Simulation summary

Within r²SCAN+rVV10, a free-standing (112) slab of tetragonal (P42/nmc) HfO2 with 8 cation layers (hkl in the 3.6 × 3.6 × 5.2 Å cell setting, O → 2 F substitution at a coverage of 3 per 36 Å² on each surface) (remark: not checked against measurements; it may have no barrier to the lower form; only metastable; the k-mesh can miss a band edge) is found to have an electron affinity from the bulk band edge for the surface with the higher vacuum level of 4.93 eV and an electron affinity from the bulk CBM at the surface with the lower vacuum level of 4.88 eV.

Within one-shot HSE06 on r²SCAN+rVV10 orbitals and geometries, a slab model of the antipolar orthorhombic Pbca Hf0.5Zr0.5O2 (001) surface (free-standing, 6 cation layers) (indices based on a 10.0 × 5.2 × 5.1 Å unit cell, layered Hf/Zr ordering, 2 adsorbed HF per face, 53 Å² surface cell) (remark: not checked against measurements; sensitive to the arrangement of H; the k-mesh can miss a band edge) is found to have an electron affinity E_vac − EC (bulk EC, avg. of both faces) of 2.29 eV.